r2SCAN on r2SCAN+rVV10 geometries run on Mo(110) (clean surface), C atom (bonded to H, 2 C and Ru; one of 4 alike) of intact adsorbed (benzene)(1,3-cyclohexadiene)ruthenium, coverage 0.89 per nm² (remark: partly dissociated, with a bond stretched by over 18%) finished: Bader charge of C (ground state) = -0.08 e, Bader charge of C (with the core hole, counting its charge) = -1.12 e, adsorbate's gain of Bader electrons with the core hole (which overstates the charge transfer) = 0.84, range of the initial-state C 1s shifts over the like atoms (highest less lowest) = 0.32 eV
r2SCAN on r2SCAN+rVV10 geometries run on amorphous SiO2 surface with OH at an areal density of 4.1 nm⁻², C atom (in a molecule with no bond to the surface; bonded to 2 H, O and C) of intact adsorbed SiMe3(OEt), coverage 0.69 per nm² (remark: one small patch, and a learned potential made the glass; the surface is metastable, as it has a lower form) finished: Bader charge of C (ground state) = 0.52 e, Bader charge of C (with the core hole, counting its charge) = -0.58 e, adsorbate's gain of Bader electrons with the core hole (which overstates the charge transfer) = 0.05
r2SCAN on r2SCAN+rVV10 geometries run on hydroxylated monoclinic HfO2(-111), with 2.3 terminal OH and 2.3 bridging OH per nm², C atom (in CO2; bonded to 2 O, and to O of the surface) of reacted CO2 (turned into CHO3 (with OH from the slab, on Hf)), coverage 0.76 per nm² (remark: other products may be lower) finished: Bader charge of C (ground state) = 2.33 e
r2SCAN on r2SCAN+rVV10 geometries run on bare Ru(0001), C atom (bonded to 3 H and Si; one of 3 alike) of intact adsorbed SiMe3(OEt), coverage 0.99 per nm² (remark: at best metastable, as a reacted form is lower; the hole is probably overscreened in this small cell; a charge-transfer final state, so the main line may lie higher) finished: Bader charge of C (with the core hole, counting its charge) = -1.41 e, adsorbate's gain of Bader electrons with the core hole (which overstates the charge transfer) = 0.52
r2SCAN on r2SCAN+rVV10 geometries run on hydroxylated α-Al2O3(0001), with 15.3 bridging OH per nm², C atom (bonded to 3 H and Al) of intact adsorbed AlMe, coverage 0.73 per nm² (remark: at best metastable, as a reacted form is lower; a bond of the surface opens) finished: Bader charge of C (ground state) = -0.69 e, Bader charge of C (with the core hole, counting its charge) = -1.34 e, adsorbate's gain of Bader electrons with the core hole (which overstates the charge transfer) = 0.20